First-principles data

crystal  symmetry  system  method  total magnetization of the cell [Bohr magnetons]  maximum site-projected spin moment [Bohr magnetons]
BaLaNiRuO6  I-4  Ga_Ru defect, 1 of 4 replaced  BEEF-vdW  14.96  1.932